First-principles data

Q: What does r2SCAN give for CrSi2-type HfSn2 (0001) (7.6 Å thick film)?
A: The work function is 4.0 eV.

Q: What does LDA give for a N substitutional on O (site 3 of 3) in orthorhombic Ta2O5 (tantalum(V) oxide) (Cmmm) (with 10% nitrogen) (remark: doubtful)?
A: The max. atomic spin moment ms is 0.233 μB.

Q: What does LDA give for L21 Co2FeGe (110) (8.0 Å thick film)?
A: The work function is 4.9 eV.

Q: What does r2SCAN give for a neutral Ga vacancy (7-fold site) in Ru3Ga4 (P-1) (35-atom cell, Ga-rich) (remark: doubtful: it includes the strain energy of another functional's geometry)?
A: The formation enthalpy is 2.0 eV.

Q: What does LDA give for a (100) slab of HfWNi4 (~8 Å slab cut parallel to {001} of the tetragonal parent structure, with Fe occupying the outermost Ni sites)?
A: The density of states within about 0.2 eV of the Fermi energy is 1.139 states/eV per atom, the spin polarization near the Fermi level is -25.52 % and the max. atomic spin moment ms is 1.818 μB.

Q: What does r2SCAN+rVV10 give for a nanosheet of monoclinic ordered GeSe0.5Te0.5 (P21/m) (2-layer slab) (remark: doubtful: the cells may differ in a second way, such as a distortion that only some of them made, so their differences needn't come from the stated change)?
A: The theoretical Eg is 0.4 eV.

Task: estimate the PBEsol result for orthorhombic Cs3CuAu2Zr3N6 (C222) (remark: doubtful: the cell and its end members may not have kept one structure).
Answer: formation energy referenced to the P-4m2 phases of CsCuZrN2 and CsAuZrN2 -7.317 meV/atom

Q: What does PBE give for orthorhombic Zr5ScVTe2 (Amm2)?
A: The density of states within about 0.4 eV of the Fermi energy is 0.841 states/eV per atom.